{"compound": "amorphous SiO2 with 4.1 OH per nm²", "system": "bis(acetylacetonato)dicarbonylruthenium adsorbed on a full inhibitor layer of acetic acid (bound by AcOH + OH* → C2H3O2* + H2O; 3.4 per nm²), less one molecule per cell,, 1.45 nm² cell, gas at 10 Pa", "method": "transition-state theory on r²SCAN+rVV10", "remark": "not checked against measurements; one patch of a glass that a learned potential made; the slab has a lower form; with estimated vibrations", "log10 of the equilibrium fractional coverage by the intact molecule, ignoring reactions (250 °C)": -6.2}
{"compound": "amorphous Al2O3 with 7.2 OH per nm²", "system": "MoO2Cl2 adsorbed on a full inhibitor layer of iodoethane (bound by EtI + H* → C2H5* + HI; 4.5 per nm²), 1.11 nm² cell, gas at 10 Pa", "method": "transition-state theory on rev-vdW-DF2//r²SCAN+rVV10", "remark": "not checked against measurements; one patch of a glass that a learned potential made; the slab has a lower form; with estimated vibrations", "log10 of the equilibrium fractional coverage by the intact molecule, ignoring reactions (400 °C)": -8.2}